DFT results

We ran DFT-HSE06 on Hg₂BeTe₃ (space group Cmc2₁) and found that its calculated E_gap is 1.2 eV. We ran TASK on Ge₂SiAs₃ (space group C2/m) and found that its calculated direct–fundamental bandgap difference (TASK) is 0.37 eV.